Simulation summary

At the r²SCAN level, WRh5Ga4 [P4/mmm] (remark: metallic, and in good metals electrons carry most of the heat) shows a Pugh's ratio B/G of 2.50, a longitudinal elastic wave velocity (vl) of 5.48 km/s, a transverse speed of sound of 2.80 km/s, an average sound velocity of 3.14 km/s, a T_Debye of 390 K and a κL,min of 1.1 W/mK.